Calculated properties

## hafnium oxide (Pca2₁, No. 29), Al–Ta defect pair (Al_Hf–Ta_Hf), charge +1, spin 1/2, about C1 symmetry, nucleus: Ta with 7 O at 1.93 to 2.26 Å, part of the defect, 4.19 Å from the atom with the most spin
PBEsol on HSE06 geometries results
remark: transition-metal guests' couplings missed their lab check; the electron may be partly the host's own; the isotropic part lacks core polarization
anisotropic hf constant b(¹⁸¹Ta) (defined by A∥ = a + 2b): 0.46 MHz

## HZO (Pc, No. 7), La–Ta defect pair (La_Zr–Ta_Hf), polar orthorhombic phase, Hf and Zr in alternate (001) planes, charge +1, spin 1/2, about C1 symmetry, nucleus: Ta with 7 O at 1.93 to 2.24 Å, part of the defect, 5.12 Å from the atom with the most spin
r²SCAN on HSE06 geometries results
remark: transition-metal guests' couplings missed their lab check; a lower, rearranged state exists; the isotropic part lacks core polarization; in a test radical the isotropic part was over 25% off the all-electron value
anisotropic hf constant b(¹⁸¹Ta) (defined by A∥ = a + 2b): 0.16 MHz

## baddeleyite (zirconia), Ta atom occupying a Zr lattice site, charge 0, spin 1/2, about C1 symmetry, nucleus: Ta with 7 O at 2.01 to 2.23 Å, part of the defect and with the most spin
r²SCAN on HSE06 geometries results
remark: transition-metal guests' couplings missed their lab check; the orbital term is left out, and may be large; the isotropic part lacks core polarization; in a test radical the isotropic part was over 25% off the all-electron value
anisotropic hf constant b(¹⁸¹Ta) (defined by A∥ = a + 2b): 61.9 MHz